Simulation summary

compound; space group; theory; volume [Å³/atom]
Na2BrCl; P4/mmm, tetragonal; MACE-MPA-0 (machine-learned potential); 25.6